{"formula": "amorphous In-Ga-Zn oxide (In:Ga:Zn = 2:1:1)", "case": "Ga atom (bonded to 5 O; to 4 O without the defect; 2.62 Å from the defect) at interstitial H (charge +1; as a hydroxyl; nearest metals In at 2.6 Å, Ga at 2.6 Å, In at 2.6 Å, Ga at 2.6 Å and In at 2.9 Å)", "xc": "r²SCAN", "remark": "such values missed their lab check; a learned potential made the glass; includes a lasting rearrangement of the glass", "⁷¹Ga NMR quadrupolar coupling parameter C_Q [MHz]": 9.4, "ηQ": 0.74}
{"formula": "gaseous POI2", "case": "name: diiodooxophosphorus", "xc": "ωB97M-V//ωB97X-D3(BJ)", "I 5p component of the MO emptied upon vertical ionization [%]": 44, "P 3p component of the MO emptied upon vertical ionization [%]": 21, "O 2p component of the MO emptied upon vertical ionization [%]": 17, "P 3s component of the MO emptied upon vertical ionization [%]": 14, "√⟨r²⟩ of the orbital emptied upon vertical ionization [Å]": 2.2}
{"formula": "pair of neutral Zn and Au atoms in vacuum", "case": "lowest unrestricted SCF solution located", "xc": "scalar-relativistic r²SCAN", "expectation value of the S² operator with the atoms 0.35 Å apart": 3.75, "expectation value of the S² operator with the atoms 0.4 Å apart": 3.75, "expectation value of the S² operator with the atoms 0.45 Å apart": 3.75, "expectation value of the S² operator with the atoms 0.5 Å apart": 0.76, "expectation value of the S² operator with the atoms 0.6 Å apart": 0.76, "expectation value of the S² operator with the atoms 0.7 Å apart": 0.76}
{"formula": "vitreous Si2N2O", "case": "one Ar atom, in the ring of 5 Si, 4 N and 1 O forming one cell's limiting constriction, whose centre lies 1.82 Å from the nearest atom of the undistorted network, shortest contact 2.37 Å for Ar···O", "xc": "transition-state theory on r²SCAN+rVV10", "remark": "not checked against measurements; a learned potential made the glass; uncertain by an order of magnitude or more; a real film may be far more permeable", "decimal logarithm of the permeability P (mol m⁻¹ s⁻¹ Pa⁻¹) of that simulation cell in the dilute-gas limit at 25 °C": -109.1, "decimal logarithm of the permeability P (mol m⁻¹ s⁻¹ Pa⁻¹) of that simulation cell in the dilute-gas limit at 200 °C": -74.1, "decimal logarithm of the permeability P (mol m⁻¹ s⁻¹ Pa⁻¹) of that simulation cell in the dilute-gas limit at 400 °C": -56.4, "decimal logarithm of the permeability P (mol m⁻¹ s⁻¹ Pa⁻¹) of that simulation cell in the dilute-gas limit at 900 °C": -38.6}
{"formula": "amorphous indium gallium zinc oxide with an atomic ratio of In:Ga:Zn = 4:2:3", "case": "O atom (bonded to 3 In; to 4 In without the defect; 2.94 Å from the defect) at interstitial H (charge -1; as a hydroxyl; nearest metals In at 2.6 Å, In at 2.8 Å, Zn at 2.8 Å, In at 2.9 Å and Zn at 3.0 Å)", "xc": "LAK on r²SCAN geometries", "remark": "such values missed their lab check; a learned potential made the glass; it may ionize in a larger cell; metals trap two of the electrons, and in HSE06 such forms are almost never as stable as charge +1; the sign means little, as η is near 1", "¹⁷O C_Q [MHz]": -4.27}
{"formula": "Mo(111) with adsorbed BH2F", "xc": "rev-vdW-DF2", "remark": "this method missed its lab check on binding energies", "ΔG of adsorption at 200 °C and a pressure of 10 Pa, harmonic adsorbate model [eV]": -0.73, "ΔG of adsorption at 300 °C and a pressure of 10 Pa, harmonic adsorbate model [eV]": -0.48, "ΔG of adsorption at 400 °C and a pressure of 10 Pa, harmonic adsorbate model [eV]": -0.22}
{"formula": "perovskite cell of 4 SrTiO3 units with 1 of its strontium atoms replaced by barium", "case": "(001) film clamped to the lattice of SrMoO3, space group Pm, pseudocubic axes a ≤ b, single domain at 0 K and fixed strain", "xc": "LDA", "remark": "the same calculation in r2SCAN+rVV10 missed its lab check; for one orientation of the dopants; the cell is polar, so this may be a frozen ferroelectric's response; omits the quantum motion that keeps real SrTiO3 non-polar", "static relative permittivity εr (lowest principal value)": 75.3, "intermediate principal static dielectric constant": 150, "static dielectric constant κ along the highest-permittivity principal axis": 172}
{"formula": "nickel monoaluminide", "sg": "Pm-3m", "case": "solute Cu atoms, chemical potentials bounded by the elemental phases or spontaneous vacancy formation, competing compounds not considered", "xc": "RPBE on r²SCAN geometries", "remark": "the same calculation in r2SCAN missed its lab check", "activation energy for Al-vacancy-mediated diffusion at equilibrium under Ni-rich conditions, referenced to the most stable site [eV]": 2.79, "equilibrium Ea for Al-vacancy-assisted diffusion from the ground-state site, Al-rich [eV]": 4.99}